With r2SCAN+rVV10 with HSE06 band edges, we obtain for the 1L-TiS3/Cd (0001) interface (remark: this method failed a lab check: a barrier's change between two contacts, against spectra) an electron barrier of 0.172 eV and a hole barrier of 0.944 eV.
Calculations on TiB2 (10-12) (P6/mmm) grown on Zn3Mo2O9 (101) (P21/m) with r2SCAN+rVV10 yield a shortest distance across of 1.86 Å and an interface dipole of -1.12 eV.
With r2SCAN+rVV10, we obtain for Rb2S3 (100) (Cmc21) grown on ZnTe (110) (F-43m) a work of separation of 0.553 J/m², a shortest distance across of 2.37 Å and an interface dipole of -1.06 eV.
With r²SCAN, we obtain for Zn2PN3 (space group #36) a density of 5.40 g/cm³, an energy above competing phases of -202 meV/atom and a cohesive energy of 4.00 eV/atom.
Calculations on Cu6Sn5 (100) (C2/c) grown on InP (110) (F-43m) with r2SCAN+rVV10 (remark: this method failed a lab check: work of separation) yield a work of separation of 1.28 J/m².
With r2SCAN+rVV10 with HSE06 band edges, we obtain for the BAs (110) (F-43m)/LaLuO3 (100) (Pnma) heterojunction a valence offset (film less substrate) of 3.61 eV and a conduction offset (film less substrate) of -1.19 eV.
Calculations on YCuAl (space group P-62m) with r²SCAN yield a magnetic moment of 0.0 μB/atom.
With r2SCAN+rVV10, we obtain for ZnO (11-20) (P63mc) grown on Ba3V2O8 (0001) (R-3m) a work of separation of 0.805 J/m², a shortest distance across of 2.03 Å and an interface dipole of 2.61 eV.
With r2SCAN+rVV10, we obtain for NiAl (111) (Pm-3m) grown on SrGa2Te4 (010) (Cccm) (remark: this method failed a lab check: work of separation) a work of separation of 0.846 J/m².
With r2SCAN+rVV10, we obtain for Pt(111) on SnO2-ended BaSnO3(001) (cubic perovskite structure) (remark: this method failed a lab check: a work of adhesion's change between two substrates) a work of separation of 1.80 J/m², a work of adhesion (at most twice the metal's surface energy) of 1.80 J/m² and a contact angle of 98.2 degrees.
Calculations on BiSc4Te3 (space group #164) with r2SCAN+rVV10 yield a magnetic moment of 0.0 μB/atom.
With r2SCAN+rVV10 with HSE06 band edges, we obtain for the Li3P (0001) (P63/mmc)/ZnS (110) (F-43m) heterojunction a valence offset (film less substrate) of 1.42 eV and a conduction offset (film less substrate) of -0.703 eV.
With r2SCAN+rVV10, we obtain for V2GaC (10-10) (P63/mmc) grown on AlInAs2 (100) (P-4m2) [zincblende (110)] (remark: this method failed a lab check: work of separation) a work of separation of 1.02 J/m².
Calculations on the ZnO (11-20) (P63mc)/LaInO3 (110) (Pnma) heterojunction with r2SCAN+rVV10 with HSE06 band edges yield a valence offset (film less substrate) of 0.360 eV and a conduction offset (film less substrate) of -1.47 eV.
Calculations on LuIr2 (111) (Fd-3m) grown on ScRh3 (111) (Pm-3m) with r2SCAN+rVV10 yield a work of separation of 4.60 J/m², a shortest distance across of 2.62 Å and a contact potential of 1.18 eV.
With r2SCAN+rVV10, we obtain for Fm-3m Ag(111) on P63/mmc Zr2N2S(0001) (remark: this method failed a lab check: work of separation) a work of separation of 1.00 J/m².
Calculations on Au (110) (Fm-3m) grown on As2SO6 (001) (P21212) with r2SCAN+rVV10 yield a shortest distance across of 2.44 Å and an interface dipole of 0.618 eV.
With r2SCAN+rVV10, we obtain for NbRh3 (100) (Pm-3m) grown on C (100) (Fd-3m) a shortest distance across of 2.07 Å.
Calculations on the CdMgSe (Cd content 25%)–HgMgSe (Hg content 25%) heterointerface on Hg0.25Mg0.75Se(110) with HSE06 with spin–orbit coupling yield an electron barrier from the first layer into the second of -0.448 eV and a theoretical second layer's gap of 2.11 eV.
With r2SCAN+rVV10, we obtain for Mo2N (001) (I41/amd) grown on W (110) (Im-3m), lattice match 3 a work of separation of 4.44 J/m², a shortest distance across of 2.09 Å and a contact potential of -1.31 eV.
Calculations on InSe (0001) (P63/mmc) grown on NbBO4 (110) (I41/amd) with r2SCAN+rVV10 yield a work of separation of 0.219 J/m², a shortest distance across of 3.15 Å and an interface dipole of 0.109 eV.
With r²SCAN, we obtain for BaCu2S2 (space group #141) a strain at the best match to Si(001) that keeps its symmetry of 14.9 %, a smallest cell that fits Si(001) within 2% of 207 Å², a strain at the best simple match to Si(001) that keeps its symmetry of 14.9 % and a strain at the best simple match to Si(001) of 14.9 %.
With r2SCAN+rVV10 with HSE06 band edges, we obtain for the Sb2Se3 (100) (Pnma)/MgAl2O4 (110) (Fd-3m) heterojunction a valence offset (film less substrate) of 2.24 eV and a conduction offset (film less substrate) of -3.69 eV.
Calculations on the MoO3 (100) (Pnma)/Mg2Ge (111) (Fm-3m) heterojunction with r2SCAN+rVV10 with HSE06 band edges yield a valence offset (film less substrate) of -2.87 eV and a conduction offset (film less substrate) of -0.0896 eV.